With DFT (PBEsol), we obtain for Mn3Fe4 in R3m (remark: not the ground state; doubtful: the cells may be in different spin or electronic states, so their differences needn't come from the stated change) a D(E) averaged from about 0.4 eV below to about 0.4 eV above E<sub>F</sub> of 1.506 states/eV per atom.
Calculations on neutral interstitial Mg (Mg<sub>i</sub>) in CaMg<sub>6</sub>Y<sub>2</sub> in P-31m, No. 162 (54-atom simulation cell) with DFT-LDA yield a D(E) averaged from about 0.4 eV below to about 0.4 eV above E<sub>F</sub> of 0.878 states/eV per atom.
Calculations on ordered Cs<sub>1.5</sub>Rb<sub>0.5</sub>CaH<sub>4</sub> in Amm2, No. 38 with DFT (PBEsol) yield a calculated band gap of 2.69 eV.
With HISS, we obtain for a neutral Ca vacancy defect (Vac<sub>Ca</sub>) in CaMg<sub>2</sub>Pt in Pnma, No. 62 (32-atom simulation cell) a D(E) averaged from about 0.4 eV below to about 0.4 eV above E<sub>F</sub> of 0.403 states/eV per atom.
Calculations on vacancy-ordered double perovskite rubidium hexabromostannate(IV) in Fm-3m, No. 225 with MACE-MPA-0+D3(BJ) (machine-learned potential) yield a cell volume per atom of 33.7 Å³ per atom.
Calculations on the (11-20) surface plane of Cu<sub>2</sub>AsCl in P3m1, No. 156 (10.0 Å thick) with DFT (PBEsol) (remark: doubtful) yield a D(E) averaged from about 0.2 eV below to about 0.2 eV above E<sub>F</sub> of 0.354 states/eV per atom.
Calculations on the (010) surface of Sr2IrGa2 in C2/m (4.3 Å film) with DFT (PBEsol) yield a D(E) averaged from about 0.2 eV below to about 0.2 eV above E<sub>F</sub> of 0.757 states/eV per atom.
With DFT-LDA, we obtain for the (010) surface plane of MnAlB in C2/m, No. 12 (8.7 Å thick) (remark: doubtful: it includes the strain energy of another functional's geometry) a surface energy σ of 2.96 J/m2.
With TM, we obtain for Nb substituting for Ta (site 2 of 3) in Ta5Rh in P4/mmm (1 in 20) (remark: doubtful: it includes the strain energy of another functional's geometry) a substitutional energy of 0.07 eV.
With r2SCAN+D3(BJ), we obtain for a sheet of ScIBr in P21/m (4 layers) a cleavage energy of 0.23 J/m2.
With r2SCAN meta-GGA, we obtain for the (0001) surface plane of Hf<sub>3</sub>ZrIn<sub>3</sub> in P6<sub>3</sub>/m, No. 176 (5.0 Å thick) a surface energy σ of 1.27 J/m2.
When TaSi2 (P6222) is measured, the work function is 4.71 eV (298 K). Calculations on the (11-20) surface plane of C40 tantalum disilicide (10.3 Å thick) with HSEsol yield a work function φ of 4.29 eV.
With r2SCAN+rVV10, we obtain for Ti<sub>3</sub>Pt<sub>2</sub>NiGe<sub>3</sub> in Imm2, No. 44 an electron effective mass of 1.46 m_0.
Calculations on ordered Hf<sub>0.5</sub>Zr<sub>0.5</sub>Ge in Pmc2<sub>1</sub>, No. 26 with PET-OMAD-S (machine-learned potential) yield a Hill-averaged shear modulus G<sub>H</sub> of 65.48 GPa, a VRH Young's modulus of 167.1 GPa, a Poisson's ratio (Hill) of 0.276, a longitudinal acoustic velocity (polycrystalline average) of 4.713 km/s, an aggregate shear-wave velocity V<sub>S</sub> of 2.622 km/s and a Debye temperature derived from elastic moduli of 331.2 K.
With r2SCAN meta-GGA, we obtain for P substituting for S (4-fold site) in covellite CuS in P63/mmc (16.7% P) a cell parameter a of 3.746 Å, a lattice parameter c of 16.41 Å, an average bond length at the dopant site (4 nearest neighbors) of 2.241 Å and a relative change in volume per atom of -1.042 %.
With HSE06 hybrid DFT, we obtain for the (010) surface of BaPtBi3 in Pmn21 (6.5 Å film) a calculated band gap of 0.00 eV.